HSE06 + spin-orbit coupling gives p-type conduction in monoclinic Ba2LaTaO6 (C2/m) a S at carrier concentration 1e+18 cm⁻³ and T = 300 K of 758 uV/K, a S at carrier concentration 1e+19 cm⁻³ and T = 300 K of 559 uV/K, a S at carrier concentration 1e+20 cm⁻³ and T = 300 K of 362 uV/K and a S at carrier concentration 1e+21 cm⁻³ and T = 300 K of 170 uV/K.
HSE06 + spin-orbit coupling predicts that electrons in Ag2CrO4 (Fd-3m) has a S at carrier concentration 1e+18 cm⁻³ and T = 300 K of -726 uV/K, a S at carrier concentration 1e+19 cm⁻³ and T = 300 K of -529 uV/K, a S at carrier concentration 1e+20 cm⁻³ and T = 300 K of -334 uV/K and a S at carrier concentration 1e+21 cm⁻³ and T = 300 K of -160 uV/K.
r2SCAN + spin-orbit coupling gives p-type conduction in tetragonal AgHg2AlTe4 (I-42m) (remark: The undoped crystal's own electrons and holes change the coefficient by 10 μV/K or more up to 10¹⁸ per cm³ at 600 K and up to 10¹⁹ at 900 K, and the second set's often at heavier doping and lower temperature too. Those values, of which some even have their sign reversed, hang on the gap, and on giving electrons and holes the same relaxation time. r2SCAN usually makes a gap too narrow. HSE06 gives these bands a gap of 0.74 eV) a S at carrier concentration 1e+18 cm⁻³ and T = 300 K of 476 uV/K, a S at carrier concentration 1e+19 cm⁻³ and T = 300 K of 282 uV/K, a S at carrier concentration 1e+20 cm⁻³ and T = 300 K of 113 uV/K and a S at carrier concentration 1e+21 cm⁻³ and T = 300 K of 35 uV/K.
r2SCAN + spin-orbit coupling gives n-type conduction in trigonal MgPdF6 (P-31c) a S at carrier concentration 1e+18 cm⁻³ and T = 300 K of -768 uV/K, a S at carrier concentration 1e+19 cm⁻³ and T = 300 K of -569 uV/K, a S at carrier concentration 1e+20 cm⁻³ and T = 300 K of -372 uV/K and a S at carrier concentration 1e+21 cm⁻³ and T = 300 K of -180 uV/K.
HSE06 + spin-orbit coupling predicts that p-type conduction in orthorhombic sodium tellurate (Pbcn) (remark: The holes are so heavy that they may hop rather than move in bands, which the calculation assumes) has a S at carrier concentration 1e+18 cm⁻³ and T = 300 K of 686 uV/K, a S at carrier concentration 1e+19 cm⁻³ and T = 300 K of 488 uV/K, a S at carrier concentration 1e+20 cm⁻³ and T = 300 K of 294 uV/K and a S at carrier concentration 1e+21 cm⁻³ and T = 300 K of 125 uV/K.
HSE06 + spin-orbit coupling gives holes in stannite Cu2ZnGeS4 (I-42m) a S at carrier concentration 1e+18 cm⁻³ and T = 300 K of 537 uV/K, a S at carrier concentration 1e+19 cm⁻³ and T = 300 K of 341 uV/K, a S at carrier concentration 1e+20 cm⁻³ and T = 300 K of 163 uV/K and a S at carrier concentration 1e+21 cm⁻³ and T = 300 K of 63 uV/K.
r2SCAN + spin-orbit coupling gives holes in NaNbO2F2 (P21/c) (remark: The holes are so heavy that they may hop rather than move in bands, which the calculation assumes) a S at carrier concentration 1e+18 cm⁻³ and T = 300 K of 791 uV/K, a S at carrier concentration 1e+19 cm⁻³ and T = 300 K of 592 uV/K, a S at carrier concentration 1e+20 cm⁻³ and T = 300 K of 394 uV/K and a S at carrier concentration 1e+21 cm⁻³ and T = 300 K of 194 uV/K.
r2SCAN + spin-orbit coupling predicts that p-type conduction in monoclinic lanthanum calcium borate (C2) (remark: The holes are so heavy that they may hop rather than move in bands, which the calculation assumes) has a S at carrier concentration 1e+18 cm⁻³ and T = 300 K of 804 uV/K, a S at carrier concentration 1e+19 cm⁻³ and T = 300 K of 605 uV/K, a S at carrier concentration 1e+20 cm⁻³ and T = 300 K of 408 uV/K and a S at carrier concentration 1e+21 cm⁻³ and T = 300 K of 218 uV/K.
HSE06 + spin-orbit coupling gives p-type conduction in orthorhombic Sc3TaO7 (C222_1) a S at carrier concentration 1e+18 cm⁻³ and T = 300 K of 643 uV/K, a S at carrier concentration 1e+19 cm⁻³ and T = 300 K of 446 uV/K, a S at carrier concentration 1e+20 cm⁻³ and T = 300 K of 260 uV/K and a S at carrier concentration 1e+21 cm⁻³ and T = 300 K of 104 uV/K.
HSE06 + spin-orbit coupling gives p-type conduction in gamma-Ba4Ta2O9 (P6_3/m) (remark: The holes are so heavy that they may hop rather than move in bands, which the calculation assumes) a S at carrier concentration 1e+18 cm⁻³ and T = 300 K of 734 uV/K, a S at carrier concentration 1e+19 cm⁻³ and T = 300 K of 535 uV/K, a S at carrier concentration 1e+20 cm⁻³ and T = 300 K of 337 uV/K and a S at carrier concentration 1e+21 cm⁻³ and T = 300 K of 144 uV/K.
r2SCAN + spin-orbit coupling gives holes in Ta2Rh2GaSb (I-42d) (remark: The undoped crystal's own electrons and holes change the coefficient by 10 μV/K or more up to 10¹⁹ per cm³ at 900 K, and the second set's often at heavier doping and lower temperature too. Those values, of which some even have their sign reversed, hang on the gap, and on giving electrons and holes the same relaxation time. HSE06 gives these bands a gap of 1.27 eV) a S at carrier concentration 1e+18 cm⁻³ and T = 300 K of 505 uV/K, a S at carrier concentration 1e+19 cm⁻³ and T = 300 K of 311 uV/K, a S at carrier concentration 1e+20 cm⁻³ and T = 300 K of 147 uV/K and a S at carrier concentration 1e+21 cm⁻³ and T = 300 K of 90 uV/K.
r2SCAN + spin-orbit coupling predicts that n-type conduction in trigonal BaCaCr2O8 (P-3m1) has a S at carrier concentration 1e+18 cm⁻³ and T = 300 K of -765 uV/K, a S at carrier concentration 1e+19 cm⁻³ and T = 300 K of -567 uV/K, a S at carrier concentration 1e+20 cm⁻³ and T = 300 K of -369 uV/K and a S at carrier concentration 1e+21 cm⁻³ and T = 300 K of -178 uV/K.
r2SCAN + spin-orbit coupling gives n-type conduction in β-boron oxide (Cmc2_1) a S at carrier concentration 1e+18 cm⁻³ and T = 300 K of -434 uV/K, a S at carrier concentration 1e+19 cm⁻³ and T = 300 K of -241 uV/K, a S at carrier concentration 1e+20 cm⁻³ and T = 300 K of -85 uV/K and a S at carrier concentration 1e+21 cm⁻³ and T = 300 K of -60 uV/K.
r2SCAN + spin-orbit coupling gives n-type conduction in wurtzite indium antimonide (remark: The undoped crystal's own electrons and holes change the coefficient by 10 μV/K or more up to 10¹⁸ per cm³ at 600 K and up to 10¹⁹ at 900 K, and the second set's often at heavier doping and lower temperature too. Those values hang on the gap, and on giving electrons and holes the same relaxation time. r2SCAN can close a real gap. HSE06 gives these bands a gap of 0.12 eV) a S at carrier concentration 1e+18 cm⁻³ and T = 300 K of -72 uV/K and a S at carrier concentration 1e+19 cm⁻³ and T = 300 K of -49 uV/K.
r2SCAN + spin-orbit coupling predicts that n-type conduction in monoclinic HgCdSe2 (Cm) (remark: The undoped crystal's own electrons and holes change the coefficient by 10 μV/K or more up to 10¹⁸ per cm³ at 600 K and up to 10¹⁹ at 900 K, and the second set's often at heavier doping and lower temperature too. Those values hang on the gap, and on giving electrons and holes the same relaxation time. r2SCAN usually makes a gap too narrow. HSE06 gives these bands a gap of 0.54 eV) has a S at carrier concentration 1e+18 cm⁻³ and T = 300 K of -88 uV/K and a S at carrier concentration 1e+19 cm⁻³ and T = 300 K of -40 uV/K.
HSE06 + spin-orbit coupling predicts that n-type conduction in monoclinic BaCa4Te5 (C2/m) has a S at carrier concentration 1e+18 cm⁻³ and T = 300 K of -478 uV/K, a S at carrier concentration 1e+19 cm⁻³ and T = 300 K of -284 uV/K, a S at carrier concentration 1e+20 cm⁻³ and T = 300 K of -115 uV/K and a S at carrier concentration 1e+21 cm⁻³ and T = 300 K of -27 uV/K.
HSE06 + spin-orbit coupling gives n-type conduction in orthorhombic Mg2AsN3 (Cmc2_1) a S at carrier concentration 1e+18 cm⁻³ and T = 300 K of -334 uV/K, a S at carrier concentration 1e+19 cm⁻³ and T = 300 K of -153 uV/K and a S at carrier concentration 1e+20 cm⁻³ and T = 300 K of -41 uV/K.
HSE06 + spin-orbit coupling gives n-type conduction in monoclinic YBiO4 (P2/c) a S at carrier concentration 1e+18 cm⁻³ and T = 300 K of -382 uV/K, a S at carrier concentration 1e+19 cm⁻³ and T = 300 K of -194 uV/K and a S at carrier concentration 1e+20 cm⁻³ and T = 300 K of -61 uV/K.
HSE06 + spin-orbit coupling predicts that electrons in SrGa2O4 (P21/c) has a S at carrier concentration 1e+18 cm⁻³ and T = 300 K of -366 uV/K, a S at carrier concentration 1e+19 cm⁻³ and T = 300 K of -179 uV/K and a S at carrier concentration 1e+20 cm⁻³ and T = 300 K of -52 uV/K.
r2SCAN + spin-orbit coupling gives n-type conduction in monoclinic C2H3KS3 (P2_1/c) a S at carrier concentration 1e+18 cm⁻³ and T = 300 K of -704 uV/K, a S at carrier concentration 1e+19 cm⁻³ and T = 300 K of -506 uV/K, a S at carrier concentration 1e+20 cm⁻³ and T = 300 K of -308 uV/K and a S at carrier concentration 1e+21 cm⁻³ and T = 300 K of -111 uV/K.
r2SCAN + spin-orbit coupling gives n-type conduction in monoclinic BaVO2(AsO4) (P2_1/c) (remark: The electrons are so heavy that they may hop rather than move in bands, which the calculation assumes) a S at carrier concentration 1e+18 cm⁻³ and T = 300 K of -743 uV/K, a S at carrier concentration 1e+19 cm⁻³ and T = 300 K of -544 uV/K, a S at carrier concentration 1e+20 cm⁻³ and T = 300 K of -346 uV/K and a S at carrier concentration 1e+21 cm⁻³ and T = 300 K of -144 uV/K.
HSE06 + spin-orbit coupling gives p-type conduction in triclinic Ba3Sb2O6 (P-1) (remark: The holes are so heavy that they may hop rather than move in bands, which the calculation assumes) a S at carrier concentration 1e+18 cm⁻³ and T = 300 K of 648 uV/K, a S at carrier concentration 1e+19 cm⁻³ and T = 300 K of 450 uV/K, a S at carrier concentration 1e+20 cm⁻³ and T = 300 K of 254 uV/K and a S at carrier concentration 1e+21 cm⁻³ and T = 300 K of 61 uV/K.
r2SCAN + spin-orbit coupling gives n-type conduction in alpha-PbO2-type germanium dioxide a S at carrier concentration 1e+18 cm⁻³ and T = 300 K of -315 uV/K, a S at carrier concentration 1e+19 cm⁻³ and T = 300 K of -136 uV/K and a S at carrier concentration 1e+20 cm⁻³ and T = 300 K of -36 uV/K.
HSE06 + spin-orbit coupling predicts that n-type conduction in orthorhombic Ga2SnO4 (Ama2) has a S at carrier concentration 1e+18 cm⁻³ and T = 300 K of -547 uV/K, a S at carrier concentration 1e+19 cm⁻³ and T = 300 K of -355 uV/K, a S at carrier concentration 1e+20 cm⁻³ and T = 300 K of -196 uV/K and a S at carrier concentration 1e+21 cm⁻³ and T = 300 K of -76 uV/K.